Si-I, C–Zn complex (C_Si–Zn_Si), charge -1, Cs but nearly C3v symmetry, local vibrational mode: the highest of 3 by PBEsol at r2SCAN's lattice => harmonic wavenumber (64-site cell, one k-point) 638 cm-1
β-Si3N4 (P63/m), B on Si's site next to Ti on Si's site, charge -1, Cs symmetry, local vibrational mode: the 3rd highest of 3, mostly of atoms other than the defect's B, in a phonon gap by r2SCAN (remark: its lab check passed, but had no case like this; may lie within the host's longitudinal optical band) => harmonic wavenumber 761 cm-1
α-cristobalite SiO2(101) with a single-silanol density of 4.9 nm⁻², band of the O-H stretch of OH bonded to Hf (the highest in wavenumber of 3 such; one mode per cell) at the reacting site before the step Hf-O-H* + HfCl4 → Hf-O-HfCl3* + HCl (earlier: HfCl4 binds at O-H and loses Cl as HCl, then H2O replaces the grafted group's Cl with OH, releasing HCl (three times)), cell area 1.6 nm² by r2SCAN+rVV10 (remark: such values missed their lab check in r2SCAN+rVV10) => harmonic wavenumber 3928 cm-1, anharmonic wavenumber (Morse estimate) 3743 cm-1, harmonic wavenumber with D in place of H 2864 cm-1
monoclinic HfO2, W–H complex (W_Hf–H_i), charge -1, C1 symmetry, local vibrational mode: the 2nd highest of 2, a bend or wag of H across its bond to W by PBEsol at r2SCAN's lattice => harmonic wavenumber 1178 cm-1